First-principles data

CsSc₃Cu₂Te₆ in C2/m, V_Te (q = 0) defect (next to 4 Sc), 36-atom cell, from the pure elements by SCAN+rVV10 (remark: doubtful: it includes the strain energy of another functional's geometry) => formation energy 3.61 eV
SnSTe in R3m, Ga_Sn defect (3-fold site), 1 in 8 by DFT-r2SCAN => mean density of states in a window of roughly ±0.4 eV centred on EF 0.287 states/eV per atom
(010)-oriented SiGeO₄ surface in Cmmm, 6.1 Å film by HSE06@PBE => E_vac − E_VBM 9.33 eV
CaCu2Al in P63/mmc by DFT-r2SCAN => unit cell dimension a 4.221 angstrom, unit cell dimension c 9.951 angstrom
MgHfO3 in R-3, (10-11) surface, 8.7 Å film by DFT-PBEsol => E_vac − E_VBM 6.31 eV
(100)-oriented Ga₃Al₂P₅ surface in C2, 17.2 Å film by DFT-HSE06 => calculated E_gap 1.95 eV
Y2PtAg in P4/mmm, (110) surface, 7.4 Å film by HSEsol => calculated E_gap 0.00 eV
Mg3Ir2Cu in Cmmm, (100) surface, 8.6 Å film by DFT-PBEsol => mean density of states in a window of roughly ±0.2 eV centred on EF 0.452 states/eV per atom
rhombohedral perovskite LaAlO₃, Ni_Al defect, 7.14% Ni by vdW-DF2 => net μ_spin per cell 0.999 μ_B, maximum spin magnetic moment on a single atom 0.766 μ_B
(100)-oriented alpha-NbPt₃ surface, 4.6 Å film by MS-B86bl => mean density of states in a window of roughly ±0.2 eV centred on EF 0.906 states/eV per atom
HfZrNb₂Si₂ in I4mm by DFT (LDA) => mean density of states in a window of roughly ±0.2 eV centred on EF 0.475 states/eV per atom
(100)-oriented Ti₄NbGa₃ surface in I4/mmm, 10.9 Å film by vdW-DF2 => electron work function 4.69 eV